Calculated properties

According to r²SCAN+rVV10, v_F^{0} in orthorhombic F2 Mn1 (space group Pbcn) (24-atom cell) has a total spin moment per cell of 1 Bohr magnetons and a maximum local spin moment of 4.470 Bohr magnetons.
According to r2SCAN, Cd_In^{0} in tetragonal As4 Cd1 In2 Si1 (space group I-42m) (32-atom cell) has a mean outward displacement of first-shell atoms from the defect site of -0.007 angstrom and a maximum change in position of a host atom of 0.032 angstrom.
According to HSE06, tetragonal Ga1 Rh2 V1 (1 0 0) (space group I4/mmm) (5.9 Å film) has a magnetic moment per atom of 0.4 μ_B/atom.
According to PBEsol+DMFT, trigonal Ca3 Cu2 Mn2 Sb4 (space group P-3m1) has a largest persistent d-electron local moment in the paramagnet of 3.850 Bohr magnetons and a maximum short-time (τ = 0) d-shell moment of 3.946 Bohr magnetons.
According to PET-OMat-S (machine-learned potential), tetragonal Ba2 N1 Sb1 Sr1 (space group P4/mmm) has an arithmetic mean of the Voigt and Reuss shear moduli of 28.96 GPa, an aggregate Young's modulus Y (VRH) of 70.14 GPa, a c11 of 81.01 GPa, a c12 of 15.61 GPa, a c13 of 22.11 GPa and a c33 of 82.46 GPa.
According to r²SCAN+SOC, tetragonal Rh2 Sn1 Ti1 (space group I4/mmm) (remark: doubtful: the average over energy may be far from the value at the Fermi level itself, and can even change the other way) has an average DOS within approximately ±0.4 eV of the Fermi level of 0.537 states/eV per atom.
According to vdW-DF3-opt1, O_N in tetragonal N1 Pt1 Rh1 Sr2 (space group P4/mmm) (16.7% O) has an average DOS within approximately ±0.4 eV of the Fermi level of 0.358 states/eV per atom.
At the PBEsol+DMFT level, v_Fe^{0} in tetragonal Al3 Fe1 Ir4 (space group P4/mmm) (32-atom cell) shows a largest persistent d-electron local moment in the paramagnet of 2.935 Bohr magnetons and a maximum short-time (τ = 0) d-shell moment of 3.072 Bohr magnetons.
According to PBEsol, MgIn2VO6 (space group R3) has an average DOS within approximately ±0.4 eV of the Fermi level of 0.347 states/eV per atom, a near-E_F spin polarization of 97.36 % and a maximum local spin moment of 0.819 Bohr magnetons.
At the r2SCAN level, orthorhombic Pt1 Y3 (0 0 1) (space group Pnma) (9.7 Å film) shows a work function of 3.4 eV.
According to r²SCAN+D4, AcGaF6 (space group R-3m) has an average volume per atom of 13 Å3/atom.
According to r²SCAN+D3(BJ), a 2D form of monoclinic Br1 I3 Mg2 (space group Pm) (1 layer) has an enthalpy of formation of -1.5 eV per atom.
According to PBEsol+D3(BJ), cubic Mg2Si has a calculated ε(lowest unoccupied) − ε(highest occupied) of 0.105 eV.
According to r²SCAN+rVV10, rhombohedral F6 Ir1 Li1 (space group R-3) has an average DOS within approximately ±0.4 eV of the Fermi level of 0.421 states/eV per atom, a near-E_F spin polarization of -99.64 % and a maximum local spin moment of 1.036 Bohr magnetons.
At the r2SCAN level, Al_In (site 1 of 2) in InVO4-I (1 in 4) shows a substitution energy E_sub of -2.8 eV.
At the vdW-DF3-opt2 level, tetragonal Au1 O4 P1 (space group I-4) shows an average volume per atom of 13 Å3/atom.
According to vdW-DF2, a 2D form of monoclinic In4 S1 Se3 (space group P2/m) (2 layers) (remark: doubtful) has a m_h* (harmonic average over directions) of 2.795 m0.
According to BEEF-vdW, orthorhombic C2 Co1 La1 (1 1 0) (space group Amm2) (11.8 Å film) (remark: doubtful: the gap is so narrow that the bands may be crossed or inverted) has a calculated VBM–CBM gap of 0.1 eV.
According to r²SCAN+rVV10, tetragonal Co1 Ru2 Sc3 (1 0 1) (space group P4/mmm) (11.9 Å film) has a work function of 3.6 eV.
At the PET-OMAD-S (machine-learned potential) level, trigonal Ag3 Au2 La4 (space group P-3m1) shows an enthalpy of formation of -0.6 eV per atom.
At the HSE06 level, Al_Co (8-fold site) in hexagonal Co5 Si3 (space group P63/mcm) (1 in 20) shows an average DOS within approximately ±0.4 eV of the Fermi level of 0.126 states/eV per atom, a near-E_F spin polarization of 27.37 %, a total spin moment per cell of 24 Bohr magnetons and a maximum local spin moment of 1.764 Bohr magnetons.
According to MACE-MPA-0 (machine-learned potential), K2PbGe2Se4 (space group C2/m) has a K_0 of 18 GPa.
According to SCAN+rVV10, monoclinic Hf3 Mo4 Si4 Zr1 (space group Pm) (remark: doubtful: it includes the strain energy of another functional's geometry) has a mixing energy relative to HfMoSi and ZrMoSi in the Pnma structure of 1.199 meV/atom.
At the PBEsol level, Te_As (site 3 of 3) in monoclinic Al7 As5 N2 (space group Cm) (1 in 10) (remark: doubtful: it relaxed to a cell whose proportions differ from the given one's by over 8%) shows a substitution energy E_sub of 0.5 eV.
At the r2SCAN level, orthorhombic Nb1 Ni2 Rh1 (space group Pmmn) shows an average DOS within approximately ±0.2 eV of the Fermi level of 0.449 states/eV per atom.
According to rev-vdW-DF2, monoclinic I4 In2 Sr1 (space group C2/m) (remark: doubtful) has a m_h* (harmonic average over directions) of 1.723 m0.
At the vdW-DF2 level, Li_Co (site 1 of 2) in monoclinic Cl2 Co3 O10 Se4 (space group C2/m) (1 in 6) (remark: doubtful: the moment doesn't fit the electron count, so bands are partly filled on this k-mesh) shows a total spin moment per cell of 13.64 Bohr magnetons and a maximum local spin moment of 2.547 Bohr magnetons.
At the r2SCAN level, Cs_Ba (14-fold site) in hexagonal Ba5 Bi3 (space group P63/mcm) (1 in 20) shows an average DOS within approximately ±0.4 eV of the Fermi level of 0.360 states/eV per atom.
At the SevenNet-l3i5 (machine-learned potential) level, the (100) surface of CaZnAl (space group Imm2) (9.0 Å film) shows a specific surface energy of 0.7 J/m2.
According to BLYP, B_i^{0} in triclinic O2 Si1 (space group P1) (24-atom cell, Si-rich) (remark: doubtful: it includes the strain energy of another functional's geometry) has a defect formation energy of 2.7 eV.
According to r²SCAN+SOC, cubic Pt (3 1 1) (space group Fm-3m) (9.5 Å film) has an average DOS within approximately ±0.2 eV of the Fermi level of 1.564 states/eV per atom.
At the r2SCAN level, trigonal Hf1 P2 Pd2 (11-20) (space group P-3m1) (3.9 Å film) shows an average DOS within approximately ±0.2 eV of the Fermi level of 0.517 states/eV per atom.